Compound; Space group; System; Method; Remark; Result
amorphous In-Ga-Zn-O (In:Ga:Zn = 5:1:6); -; H on metal at an O vacancy holding two H (charge 0); DFT (r2SCAN); "such values missed their lab check, which had only other elements; a learned potential made the glass; some sites include a lasting rearrangement of the glass"; "mean magnitude of the ²H quadrupolar coupling constant C_Q over 8 sites 0.056 MHz; magnitude of the ²H NQCC C_Q, lowest of 8 sites 0.037 MHz; max abs(C_Q) for ²H over 8 sites 0.084 MHz; variability (1 SD) in the magnitude of the ²H QCC (C_Q) across 8 sites 0.017 MHz"
clean (0001) surface of ruthenium; -; "RuO4 adsorbed on a full inhibitor layer of thiophene (bound by thiophene → C4H4S*; 2.5 per nm²), less one molecule per cell,, 1.57 nm² of surface per supercell"; rev-vdW-DF2//r2SCAN+rVV10; not checked against measurements; non-dissociative adsorption energy (negative if bound) -3.32 eV
clean (110) surface of tungsten; -; reaction Si2Cl6 → Si2Cl5* + Cl*, 1.13 nm² of surface per supercell; RPBE//r2SCAN+rVV10; r2SCAN+rVV10 missed its lab check on barriers; apparent activation energy relative to the separated reactants 1.38 eV
gaseous NiF⁺; -; triplet, cation of: nickel monofluoride; ωB97X-D3(BJ); -; "zero point energy (ZPE) 0.048 eV; harm. freq. 766 cm⁻¹"
gaseous CrO(OH); -; name: hydroxooxochromium; ωB97X-D3(BJ); -; "Hirshfeld atomic charge of Cr 0.66 e; Hirshfeld charge of the lone O atom attached to the central Cr atom -0.42 e; Hirshfeld charge on the OH ligand -0.24 e; Hirshfeld Nα − Nβ for the Cr atom 3.12; net Hirshfeld spin population at the lone O ligand of the central Cr -0.15; Hirshfeld spin population of the OH ligand 0.03"
Al(CH3)Cl2(a) → Al(CH3)Cl(a) + Cl(a) on the Rh(111) facet; -; -; optB88-vdW//rev-vdW-DF2; this method puts whole depositions too far uphill; reaction energy with each species adsorbed separately -0.13 eV
otherwise pristine 2×1-reconstructed silicon (001) surface; -; "band of the bend of SiH bonded to Ge and two Si (mixed with the motion of the slab's own bonds; the lower in wavenumber of 2 such; one mode per cell) at the reacting site after the step SiH2* → SiH* + H* (bridging neighbouring atoms of two dimers in one row (Si and Ge)), computational cell 2.4 nm² in area"; DFT (PBEsol); "not checked against measurements; the product may have lower forms"; IR band intensity per simulation cell (electric field along the surface normal) 0.0 km/mol
gaseous CuClBr; -; name: bromochlorocopper; r2SCAN-D4//ωB97X-D3(BJ); -; ionization energy without geometry relaxation 10.23 eV
single Ru adatom on the Mo_0.75Ir_0.25 top layer of Mo(110); -; -; transition-state theory on RPBE with r2SCAN+rVV10's prefactor; "not checked against measurements; the added element's arrangement is assumed"; "surface-diffusion hop rate per path, lowest-barrier direction, 25 °C 0.043 s⁻¹; surface-diffusion hop rate per path, lowest-barrier direction, 100 °C 24 s⁻¹; surface-diffusion hop rate per path, lowest-barrier direction, 250 °C 34000 s⁻¹; surface-diffusion hop rate per path, lowest-barrier direction, 400 °C 1.9e+06 s⁻¹"
bare TiN(100); -; "surface N atom (bonded to 5 Ti, and to Si of the adsorbate; 0.2 Å above the adsorbate-free surface's top heavy atom) beside intact adsorbed SiHCl3, coverage 0.86 per nm²"; r2SCAN ΔSCF on r2SCAN+rVV10 geometries; "its lab check passed, but had no case like this; at best metastable, as a reacted form is lower"; "N 1s core-level binding energy (CLBE, Fermi-level reference, aligned to one measured peak) 397.66 eV; N 1s chemical shift referenced to the substrate's own N 1s line 0.45 eV; initial-state part of BE(N 1s) − BE(substrate N 1s) 0.09 eV; final-state term of ΔEB(N 1s) relative to the substrate peak 0.36 eV"
dissociative ionization of gaseous CoH2 into CoH + H⁺ + 2 e⁻ by electron impact; -; -; B2GP-PLYP-D3(BJ)//ωB97X-D3(BJ); "not checked against measurements; spin-contaminated; an electronic state is unsure"; thermochemical threshold at 0 K 16.43 eV
reaction SiOH* → OH* + Si* on Ru/Si-terminated CsCl-type RuSi(110); -; -; harmonic transition-state theory on optB88-vdW//rev-vdW-DF2; "the same calculation in rev-vdW-DF2 missed its lab check on barriers; no saddle was found on the path"; "log10 kf(200 °C) in s⁻¹ 0.2; log10 kf(300 °C) in s⁻¹ 2.5; log10 kf(400 °C) in s⁻¹ 4.1; log₁₀(k_−1/s⁻¹), reverse step, per site with θ = 1 for each reacting adsorbate, T = 300 °C 10.3"
am-InGaZnO4; -; "O atom (of a hydroxyl; neighbours Ga at 1.92 Å (which has 4 O), Zn at 2.16 Å (5 O); H at 0.975 Å; 0.97 Å from the defect) at interstitial H (charge +1; as a hydroxyl; nearest metals Ga at 2.3 Å, Zn at 2.4 Å, Zn at 2.6 Å, In at 2.8 Å and In at 2.8 Å), broadened by 1 eV, energy scale aligned to the experimental peak of ZnO"; r2SCAN with a full core hole; "such values missed their lab check; a learned potential made the glass; includes a lasting rearrangement of the glass"; "rising-edge energy at 0.25 Mb in the O K-edge absorption spectrum 533.44 eV; absorption-weighted mean photon energy ⟨E⟩ at the O K edge from 528 to 548 eV 539.19 eV; photon energy of the 1st of 2 absorption maxima at the oxygen K edge 536.7 eV; energy of the 2nd of 2 maxima in the oxygen K-edge X-ray absorption spectrum 542.6 eV"
dissociation of gaseous TiF(OH)3⁺ into Ti(OH)3 and F⁺; -; -; ωB97M-V//ωB97X-D3(BJ); not checked against measurements; 0 K dissociation energy 12.23 eV
amorphous In-Ga-Zn oxide (In:Ga:Zn = 1:1:2); -; "O atom (bonded to 2 In and 1 Zn; 2.71 Å from the defect) at interstitial H (charge -1; as H on metal; nearest metals Zn at 1.7 Å, In at 1.9 Å, Zn at 2.7 Å, Ga at 2.9 Å and Zn at 3.4 Å)"; HSE06 on r2SCAN geometries; "such values missed their lab check; a learned potential made the glass; usually not the lowest form at this charge; includes a lasting rearrangement of the glass"; C_Q(¹⁷O) 5.28 MHz
α-quartz SiO2(0001) with 9.7 geminal silanols per nm², after adsorbing 4.2 HF per nm²; -; 1.44 nm² cell; HSE06//r2SCAN+rVV10; a rebuilt layer, which a real surface needn't reach; "valence band edge of the slab, referenced to the vacuum level -8.70 eV; absolute conduction band edge energy of the slab (vacuum scale) -1.23 eV"
monoclinic HfO2; P21/c; H on O's site, on the 4e site with 3 Hf + 1 O neighbours at a mean 2.19 Å; DD-RSH-CAM; "a charge may not be stable; this method missed its lab check on levels"; "zero-phonon line energy E_ZPL for capture of a hole by the defect with charge 0 6.03 eV; Franck–Condon shift for hole capture at charge 0 1.04 eV; mean phonon energy of the q → q + 1 hole-capture transition with q = 0 66 meV; Huang–Rhys factor (lower bound) for hole capture in the 0 charge state 15.8; classical hole capture barrier (q = 0) 5.98 eV; peak emission energy Eem for hole capture at charge 0 (if radiative) 4.99 eV"
CuAl2; I4/mcm; suspended (110)-oriented film, 0.57 nm in thickness,, 5 atomic layers, symmetric Al termination, as-cut d12 = 1.35 Å to the subsurface Al layer; DFT (r2SCAN); -; "separation of atomic planes 1 and 2 from the top after relaxation 1.351 Å; separation of atomic planes 2 and 3 from the top after relaxation 0.772 Å; separation of atomic planes 3 and 4 from the top after relaxation 0.772 Å"
beta-Ga2O3; -; W incorporated on the Ga sublattice (W_{Ga}), 1×10²⁰ defects per cm³ on octahedral gallium sites, each of charge +3, ignoring scattering by free electrons and holes; r2SCAN + T-matrix and Boltzmann transport; "this method missed its lab check on dopants that give free carriers; the defect's scattering is probably a little low; the change in the bonds probably reaches beyond the atoms calculated"; "average defect scattering rate of 1.5 THz phonons from the force-constant difference alone 150 ns⁻¹; average defect scattering rate of 2 THz phonons from the force-constant difference alone 260 ns⁻¹; average defect scattering rate of 3 THz phonons from the force-constant difference alone 180 ns⁻¹; average defect scattering rate of 4 THz phonons from the force-constant difference alone 130 ns⁻¹; average defect scattering rate of 6 THz phonons from the force-constant difference alone 120 ns⁻¹"
amorphous In-Ga-Zn-O (In:Ga:Zn = 1:3:6); -; "O atom (neighbours Ga at 1.90 Å (which has 4 O), Zn at 1.96 Å (3 O), Zn at 2.03 Å (5 O), Zn at 2.07 Å (3 O); 2.93 Å from the defect) at an O vacancy (charge 0; the missing O was bonded to 1 Ga and 3 Zn; nearest metals Ga at 1.6 Å, Zn at 1.6 Å, Zn at 1.9 Å, Zn at 2.5 Å and Zn at 3.3 Å)"; r2SCAN with a full core hole; "such values missed their lab check; a learned potential made the glass"; "change in oxygen K-edge X-ray absorption onset energy from that of the same atom without the defect -0.35 eV; shift of the intensity-weighted mean energy of the O K-edge absorption vs. the same atom with the defect absent 0.05 eV"
2H-MoS2; P63/mmc; F incorporated on the S sublattice (F_{S}), 2H stacking, cell parameters taken from experiment, defect charge -1; DFT (r2SCAN); such values missed their lab check, which had only other elements; "initial-state S 2p core-level binding energy shift relative to the pristine crystal, averaged over 2 atoms at 3.5 Å from the defect center (higher value of 2 inequivalent site types at that distance) -0.18 eV; initial-state chemical shift of the molybdenum 3d binding energy for one atom 3.5 Å from the centre of the defect, referenced to the perfect lattice -0.31 eV; initial-state chemical shift of the sulfur 2p binding energy for one atom 3.8 Å from the centre of the defect, referenced to the perfect lattice -0.18 eV; initial-state chemical shift of the sulfur 2p binding energy for one atom 4.1 Å from the centre of the defect, referenced to the perfect lattice -0.26 eV; initial-state EB(defective) − EB(pristine) for S 2p, averaged over 2 atoms 4.8 Å from the defect center -0.48 eV"
amorphous In-Zn oxide (In:Zn = 2:1); -; "H atom (neighbours Zn at 1.74 Å (which has 3 O), In at 1.90 Å (5 O); nearest O at 2.46 and 2.48 Å) at an O vacancy holding one H (charge -1; as H on metal; the missing O was bonded to 3 In and 1 Zn; nearest metals Zn at 1.8 Å, In at 1.8 Å, In at 2.2 Å, Zn at 2.9 Å and In at 3.2 Å)"; LAK on r2SCAN geometries; "such values missed their lab check, which had only other elements; a learned potential made the glass; it may ionize in a larger cell; metals trap two of the electrons, and in HSE06 such forms are almost never as stable as charge +1"; "C_Q (e²qQ/h) of ²H 0.054 MHz; asymmetry ηQ of the quadrupole coupling tensor 0.39"
AlN; -; O–B defect pair (O_{N}–B_{Al}), charge +1, Cs symmetry, local vibrational mode: the highest of 2; RPBE at r2SCAN's lattice; -; wave number within the harmonic approximation 968 cm⁻¹
B2 RhBe; -; -; PBEsol + Boltzmann transport; the same calculation in r2SCAN missed its lab check; "ρph(295 K) 5.94 uOhm cm; ρph(373 K) 7.72 uOhm cm; ρph(673 K) 13.8 uOhm cm"
OH- and H-passivated Ge(100)-2×1 (one of each per dimer, OH lining one side of the row and H the other); -; "Hf atom (in C6H18HfN3; bonded to 3 N, and to O of the surface) of the adsorbed product of the step O-H* + Hf(NMe2)4 → O-Hf(NMe2)3* + HNMe2, adsorption density 0.78 nm⁻²"; r2SCAN ΔSCF on r2SCAN+rVV10 geometries; "its lab check passed, but had no case like this; its calibration, in a metal, may not carry over; the product may have lower forms; less sure for a transition metal in a compound"; Hf 4f7/2 core-level binding energy (CLBE, from the surface's pre-adsorption vacuum level, aligned to one measured peak) 19.90 eV
WC; P-6m2; neutral vacancy on the C sublattice (V_{C}), element-rich limits at μi = μi(pure element) or where a vacancy formation energy reaches zero, other compounds neglected; DFT (r2SCAN); not checked against measurements; "defect formation energy (W-rich) 2.17 eV; defect formation energy (C-rich) 2.63 eV"
YCI; C2/m; r2SCAN-relaxed structure, b < a < c; LAK; without dispersion, so weakly bound layers or chains may lie too far apart; ρλ (constant λ, from direction-averaged σ) 36.4 ×10⁻¹⁶ Ω m²
the gas-phase dissociative ionization e⁻ + ZrCl(NH2) → ZrCl + NH2⁺ + 2 e⁻; -; -; ωB97M-V//ωB97X-D3(BJ); "not checked against measurements; a ground state's spin is unsure"; thermochemical threshold at 0 K 15.56 eV
aqueous cleavage of the Ga-O bond of Ga(OH)2(H2O)-OZn(OH)(H2O)2 (a cluster model of an oxide of In, Ga, Zn or Sn, such as IGZO or ITO) by HF with H3O⁺; -; 3 additional explicit water molecules, 1 M preassociated etchant, incoming ligand binds to the metal first; ωB97M-V/C-PCM//B3LYP-D4; "this method missed its lab check; the change with temperature is unreliable; the metal has fewer neighbors than in many solids, so may react far more easily than its film; the metal may hold too few waters; ωB97M-V's barriers on metals are below measured ones; forms with a further bridge, which can be much lower, were left out"; log10 of the Eyring rate constant per bond (s⁻¹) at 80 °C and 1 M preassociated etchant 2.3
fluorite-type NbH2; Fm-3m; -; rev-vdW-DF2; not checked against measurements; formation energy from the elements -0.25 eV per atom
amorphous TiO2 with 4.1×10¹⁴ OH/cm²; -; "reaction [C6H6N]* + TiCl4 → Cl* + [C6H6N]TiCl3 at a full inhibitor layer of aniline (bound by aniline + OH* → C6H6N* + H2O; 2.7 per nm²), less one molecule per cell,, surface cell area 1.46 nm², p = 10 Pa"; transition-state theory on r2SCAN+rVV10; "not checked against measurements; from a constrained structure, not a true saddle; in the adsorbed product the ligand only bridges to the surface; one patch of a glass that a learned potential made; the products lie above the transition state; with estimated vibrations"; "log10(net TOF / s⁻¹) at 150 °C, without competing reactions -5.2; log10(net TOF / s⁻¹) at 250 °C, without competing reactions -0.7; log10(net TOF / s⁻¹) at 350 °C, without competing reactions 2.3"
fluorinated α-Al2O3 (0001) surface with an F coverage of 15.3 nm⁻²; -; "ligand transfer F* + AlCl(CH3)2 → Cl* + AlF(CH3)2, which hands Cl to a top Al atom (originally bonded to 3 O and 3 F; already with 1 Cl in place of as many F), periodic surface cell, 1.37 nm² in area"; ωB97M-V//r2SCAN+rVV10; "r2SCAN+rVV10 missed its lab check on barriers; a lower path may exist; a surface atom is also pulled from its site"; "activation energy from the adsorbed state 1.33 eV; ETS relative to the separated reactants 0.89 eV; reverse barrier height referenced to an intermediate 0.56 eV"